{"formula": "CdSiP2", "sg": "Pca21", "experiment": "CdSiP2 (chalcopyrite, I-42d): band gap = 2.3 eV", "xc": "r2SCAN+rVV10", "computed band gap [eV]": 1.75}
{"formula": "HgGeF6", "sg": "R-3", "xc": "r²SCAN", "volume [Å³ per atom]": 13.4}
{"formula": "hexagonal close-packed Xe", "experiment": "Xe (solid): band gap = 9.3 eV (solid, at zero pressure)", "xc": "HSE", "computed band gap [eV]": 7.38}
{"formula": "Ba2(AsO4)Cl", "sg": "Pbcm", "xc": "r²SCAN", "shear modulus [GPa]": 25, "Young's modulus [GPa]": 63}